| crystal | space group | case | functional | remark | result |
|---|---|---|---|---|---|
| IrCu6Al | R-3m, No. 166 | (0001)-plane biaxial strain: -2% | DFT (LDA) | - | density of states within about 0.2 eV of the Fermi energy 0.489 states/eV per atom; strain energy 10.99 meV per atom; mean in-plane normal stress in the tension-positive convention -7.501 GPa |
| TiVGeSi3 | C2, No. 5 | -3.6% strain applied along the [100] axis | DFT-PBE | - | length of lattice vector a 4.587 Å; unit-cell parameter b 8.276 Å; lattice parameter c 4.871 Å; density ρ 5.198 g/cm^3; average nearest-neighbor distance ⟨dNN⟩ 2.521 Å; minimum first-shell coordination distance d_min of Ti 2.542 Å |
| CuYOS | R3m, No. 160 | - | DFT-PBEsol | - | computed energy gap 0.98 eV |
| TaNbCo4 | P-6m2, No. 187 | - | DFT-PBE | doubtful | net magnetization 0.03 μB/atom |
| TaWMo3P5 | P3m1, No. 156 | - | PET-OMAD-S (machine-learned potential) | - | formation energy per atom -0.75 eV/atom |
| LaYO3 | P3m1 | +3% biaxial strain in the (10-10) plane | HSE06@PBE | - | computed energy gap 5.93 eV |
| In4LiF5 | R-3m | - | SevenNet-0 (machine-learned potential) | - | formation energy per atom -1.72 eV/atom |
| ThDy | Pm-3m, No. 221 | - | SevenNet-0 (machine-learned potential) | not the ground state | formation energy per atom 0.11 eV/atom |